DFT results

CdSe in Fm3̄m by AM05 -> density of states within about 0.2 eV of the Fermi energy 0.310 states/eV per atom, avg. Fermi velocity v_F 4.130 10⁵ m/s
PtNi5 in P-6m2, on the lattice of CoNi5 by hybrid DFT (HSE06) -> density of states within about 0.2 eV of the Fermi energy 0.364 states/eV per atom, spin polarization near the Fermi level -38.26 %, largest local spin magnetic moment μ_spin 0.919 μ_B